Calculated properties

Compound; Symmetry; Case; Method; Remark; Result
the reaction SiH3Cl* → SiH3* + Cl* on Ni/Si-terminated NiSi(111) precovered with 2.6 PF3 per nm²; -; 1.16 nm² cell; rev-vdW-DF2; "this method missed its lab check on clean surfaces' barriers; any barrier to entering the layer is left out"; TS energy vs. gas-phase reactant 0.23 eV
Pt segregant at the Ti-terminated Mo(110)/TiN(111) coincidence interface; -; one solute per 0.98 nm² of interface, lattice-matched at 14:13 surface cells with a 0.8° twist, mismatch strain of 0.2% and -2.7% taken up by TiN; GGA-PBEsol; "not checked against measurements; an idealized interface, with no sites tried inside the TiN"; energy change on moving the solute from a substitutional site in bulk Mo to the most stable segregation site -0.97 eV
reaction Rh(CH2CHCH2)(CO)2* → Rh(CH2CHCH)(CO)2* + H* on Si-terminated MnP-type RhSi(011) (axes b < a < c) precovered with 3.8 N(CH3)2 per nm²; -; A = 1.58 nm²; harmonic transition-state theory on RPBE//rev-vdW-DF2; "may be too fast, as any rise to the separated fragments isn't counted; the reactant is unbound in this method, so this means little"; "log10 of the forward rate coefficient in s⁻¹ at 200 °C -3.6; log10 of the forward rate coefficient in s⁻¹ at 300 °C -0.5; log10 of the forward rate coefficient in s⁻¹ at 400 °C 1.6"
Ni(CH2CHCH)Cp adsorbed on Al-terminated NiAl(100); -; -; rev-vdW-DF2; -; "Bader net charge Q_ads -3.86 e; ΔΦ upon adsorption (1 adsorbate per 1.0 nm²) -0.39 eV; highest adsorbate normal-mode frequency (harmonic approximation) 3074 cm-1"
SiH3CH3* → SiH2CH3* + H* on Cl-precovered, Si-terminated TaSi2(10-12) (9.2 Cl/nm²); -; A = 1.53 nm²; harmonic transition-state theory on rev-vdW-DF2; "this method missed its lab check on clean surfaces' barriers; the layer has a lower arrangement that the search missed; the surface itself rearranges; the layer rearranges into a higher form than its reference, and a lower one may exist; may include a further rebuilding of the surface; the layer is metastable"; log10 of the reactive sticking coefficient at 300 °C, neglecting site blocking by the layer -11.4
cubic magnesium oxide (MgO); Fm-3m; Ni incorporated on the Mg sublattice (Ni_{Mg}), net spin moment: 2 μB for charge 0, 1 μB for charge -1; r2SCAN + one-dimensional multiphonon theory with HSE06 coupling; "the carrier changes its orbital on the way; from an extrapolated curve; such values missed their lab check badly, and real capture can be far faster"; electron capture cross-section σn at 300 K via direct multiphonon emission, defect charge q = 0 before capture 9.9e-17 cm²
macedonite (PTO); -; Mo incorporated on the Pb sublattice (Mo_{Pb}); HSE; a further charge may be stable; upper limit of the stable charge-state range 4 e
gaseous Zr(tBu)Cl3; -; name: (tert-butyl)trichlorozirconium; G0W0@ωB97X-D3(BJ)//ωB97X-D3(BJ); not checked against measurements; "binding energy of the occupied level numbered 7 from the HOMO, degenerate sets counted once 13.7 eV; binding energy of the occupied level numbered 8 from the HOMO, degenerate sets counted once 14.2 eV; binding energy of the occupied level numbered 9 from the HOMO, degenerate sets counted once 15.5 eV; binding energy of the occupied level numbered 10 from the HOMO, degenerate sets counted once 15.9 eV; binding energy of the occupied level numbered 11 from the HOMO, degenerate sets counted once 18.3 eV; binding energy of the occupied level numbered 12 from the HOMO, degenerate sets counted once 22.7 eV"
Zr(NMe2)4 adsorbed on fluorinated anatase TiO2(101), with 5.2 terminal F and 5.2 bridging F per nm²; -; coverage 0.86 per nm², reacted: ZrC8H24N4F (with F from the surface, on F and Ti); r2SCAN+rVV10; "not checked against measurements; other products may be lower"; E_ads for reactive adsorption from the gas phase (negative if exothermic) -2.22 eV
heavily rhenium-doped β-Ga2O3 (C2/m) with dopants occupying 8.33% of the gallium sites (3.2×10²¹ atoms/cm³); -; r2SCAN cell dimensions of the dopant-free crystal, periodic neutral dopants on 6-coordinate sites with O ligands, spin-orbit effects excluded; TASK on r2SCAN geometries; "not checked against measurements; one dopant per cell can't show mixed charge states"; number of mobile carriers per dopant in the bands of the host 0.00
reaction GeH3-H + HF2⁻ in water with NH4⁺, breaking the Ge-H bond; -; 3 additional explicit water molecules, 1 M preassociated etchant, direct pathway without adduct formation; ωB97M-V/SMD//B3LYP-D4; this method missed its lab check; "electronic energy ΔE of the prereaction complex referenced to the free reactants -12.0 kJ mol⁻¹; electronic energy of the transition state relative to the separated reactants (Ge-F forms, Ge-H breaks and H transfer) 87.3 kJ/mol; electronic energy ΔE of the product complex referenced to the free reactants -15.4 kJ mol⁻¹"
a-In-Ga-O (cation ratio In:Ga = 1:1); -; "O atom (bonded to 2 In and 1 Ga; 3.41 Å from the defect) at an O vacancy holding two H (charge 0; as two H on metals; the missing O was bonded to 3 In and 1 Ga; nearest metals In at 1.9 Å, In at 2.1 Å, Ga at 2.4 Å, In at 2.5 Å and In at 3.9 Å)"; r²SCAN; "such values missed their lab check; a learned potential made the glass"; "¹⁷O C_Q 3.30 MHz; ηQ 0.53"